According to r²SCAN, In3Au3Sb (R-3) has a D(E) averaged from about 0.4 eV below to about 0.4 eV above EF of 0.349 states/eV per atom.
According to r²SCAN, AgTeF6 (P-31c) has a D(E) averaged from about 0.4 eV below to about 0.4 eV above EF of 0.210 states/eV per atom.
According to MVS, As substituting for N (site 3 of 4) in In5GaN4Sb2 (Cm) (8.33% As) has a D(E) averaged from about 0.4 eV below to about 0.4 eV above EF of 0.077 states/eV per atom.
At the PBEsol+SOC level, ordered Ta0.5Nb0.5MoP2 (P3m1) shows a D(E) averaged from about 0.4 eV below to about 0.4 eV above EF of 0.411 states/eV per atom.
At the HSE06 level, Co on the Pd site (Co_Pd) in NiPd4Fe3 (C2/m) (1 in 16) (remark: doubtful: the cell isn't fully relaxed) shows a D(E) averaged from about 0.4 eV below to about 0.4 eV above EF of 0.269 states/eV per atom, a degree of spin polarisation around EF of -32.08 %, a total magnetization of the cell of 50.89 μB and a maximum atom-resolved spin moment of 3.620 μB.
At the GGA-PBEsol level, CaY2Cu2Al7 (C2/m) shows a D(E) averaged from about 0.4 eV below to about 0.4 eV above EF of 0.413 states/eV per atom.
At the HSE06 level, Zr on the Hf site (Zr_Hf) in AlHf4P (I422) (1 in 16) shows a D(E) averaged from about 0.4 eV below to about 0.4 eV above EF of 0.315 states/eV per atom.
According to HSE06, a neutral vacant Ba site (Va_Ba) (site 1 of 3) in LaBa5O6 (C2/m) (36-atom cell) has a D(E) averaged from about 0.4 eV below to about 0.4 eV above EF of 0.116 states/eV per atom.